{"formula": "CdHgZn2S4", "sg": "P3m1", "case": "at 8 GPa", "xc": "DFT (PBE)", "calculated smallest direct gap [eV]": 0.867}